Computed values

GGA-PBE run on hafnium germanate (HfGeO4) in Cmmm, orthorhombic, (100) slab, slab thickness = 6.6 Å finished: average nearest-neighbor distance ⟨dNN⟩ = 1.898 angstrom, height difference between the highest and lowest nuclei in the film = 6.300 angstrom, minimum distance between any two atoms = 1.775 angstrom
PBE+D3(BJ) run on MgZnCl4 in P2/m, monoclinic, 2D slab, 1-layer finished: average nearest-neighbor distance ⟨dNN⟩ = 2.483 angstrom, thickness d from the bottommost to the topmost atom = 2.780 angstrom, a = 3.584 angstrom, lattice constant b = 6.201 angstrom